PBEsol run on Pb3S2Te (space group C2/c) finished: hole mass (harmonic mean over directions) = 0.116 m_e, shear modulus (Hill average) = 27.58 GPa, Young's modulus (Hill average) = 70.20 GPa, Poisson's ratio (Hill average) = 0.273, longitudinal speed of sound in a polycrystal = 3.325 km/s
r²SCAN+D3(BJ)+SOC run on Hf3Zr2S4Se6 (space group Cm) finished: hole mass (harmonic mean over directions) = 0.303 m_e
LDA run on InGeTe3 (space group P-31m) (remark: doubtful: the gap is so narrow that the bands may be inverted) finished: hole mass (harmonic mean over directions) = 0.394 m_e
r2SCAN run on Ag2PdSnF8 (space group P-1) (remark: doubtful) finished: hole mass (harmonic mean over directions) = 4.291 m_e
r2SCAN run on BaSr3Po4 (space group Pm-3m) finished: hole mass (harmonic mean over directions) = 0.306 m_e, shear modulus (Hill average) = 18.60 GPa, Young's modulus (Hill average) = 46.26 GPa, energy of mixing from BaPo and SrPo in the Fm-3m structure = 16.34 meV/atom, Poisson's ratio (Hill average) = 0.244, longitudinal speed of sound in a polycrystal = 2.999 km/s
TPSS run on CoAsP (space group P21/c) (remark: doubtful) finished: hole mass (harmonic mean over directions) = 0.444 m_e
r2SCAN run on AuSbTe (space group C2/c) finished: hole mass (harmonic mean over directions) = 0.207 m_e
r2SCAN run on FrAlPo2 (space group C2/c) finished: hole mass (harmonic mean over directions) = 0.806 m_e
rVV10 run on InSb3S2Te4 (space group P1), nanosheet, N = 2 layers finished: hole mass (harmonic mean over directions) = 0.247 m_e
rVV10 run on HgGaTeI (space group P3m1) finished: hole mass (harmonic mean over directions) = 0.287 m_e, shear modulus (Hill average) = 12.11 GPa, Young's modulus (Hill average) = 31.15 GPa, elastic constant C11 = 48.71 GPa, elastic constant C12 = 13.83 GPa
LDA run on PbMn2Br6 (space group C2/m) (remark: doubtful) finished: hole mass (harmonic mean over directions) = 1.137 m_e
r²SCAN+D3(BJ) run on Sn2PtS6 (space group C2/m) finished: hole mass (harmonic mean over directions) = 0.866 m_e
LMBJ run on K7NaO4 (space group Imm2) (remark: doubtful) finished: hole mass (harmonic mean over directions) = 4.746 m_e
LMBJ run on Mg2AgInS4 (space group Cm) (remark: doubtful) finished: hole mass (harmonic mean over directions) = 1.189 m_e
HSE06 run on Na2ZnSnSSe3 (space group Cm) (remark: doubtful) finished: hole mass (harmonic mean over directions) = 0.908 m_e
rVV10 run on CuC4N2H4Cl2 (space group C2/m) (remark: doubtful) finished: hole mass (harmonic mean over directions) = 1.931 m_e
PBEsol run on Rb2Na2Pb4SbAs3 (space group Cm) (remark: doubtful: the gap is so narrow that the bands may be inverted) finished: hole mass (harmonic mean over directions) = 0.397 m_e
rSCAN run on BaPbCa2SbBiS (space group I4mm) finished: hole mass (harmonic mean over directions) = 0.305 m_e
r2SCAN run on Cs2K2CdP2 (space group R-3m) finished: hole mass (harmonic mean over directions) = 1.484 m_e
rVV10 run on NaH3O2 (space group Pbca), nanosheet, N = 2 layers (remark: doubtful) finished: hole mass (harmonic mean over directions) = 7.015 m_e
MS-PBEl run on Sr4BiSbO (space group Cmcm) finished: hole mass (harmonic mean over directions) = 0.261 m_e
PBEsol run on MgBe3C4N8 (space group I222) (remark: doubtful) finished: hole mass (harmonic mean over directions) = 0.952 m_e
r2SCAN run on LaY2ScO6 (space group Cm) finished: hole mass (harmonic mean over directions) = 1.185 m_e
r2SCAN run on CdZn3Se2Te2 (space group P3m1) finished: hole mass (harmonic mean over directions) = 0.299 m_e
r2SCAN run on Al2WO6 (space group P-31m) finished: hole mass (harmonic mean over directions) = 0.823 m_e
PBEsol run on Ca2Li8AsP3 (space group Pm) finished: hole mass (harmonic mean over directions) = 0.379 m_e, energy of mixing from CaLi4P2 and CaLi4As2 in the R-3m structure = 1.808 meV/atom
r2SCAN run on AgCd2GaSe4 (space group I-42m) finished: hole mass (harmonic mean over directions) = 0.277 m_e
PBEsol run on Ti2FePdSb2 (space group I-42d) (remark: doubtful) finished: hole mass (harmonic mean over directions) = 0.741 m_e
PBEsol+U run on SnPbTi2O6 (space group I4mm) (remark: doubtful: it relaxed to a cell whose proportions differ from the given one's by over 8%) finished: hole mass (harmonic mean over directions) = 0.541 m_e
BEEF-vdW run on Ni3PtO8 (space group P-3m1) finished: hole mass (harmonic mean over directions) = 3.370 m_e, highest zone-centre vibration of the computed cell = 595.4 cm⁻¹, energy of mixing from NiO2 and PtO2 in the P-3m1 structure = 13.96 meV/atom
r²SCAN+D3(BJ) run on RhTeBr (space group P21/m) (remark: doubtful) finished: hole mass (harmonic mean over directions) = 0.762 m_e
PBEsol run on YBi3C6N12 (space group R3) (remark: doubtful) finished: hole mass (harmonic mean over directions) = 2.434 m_e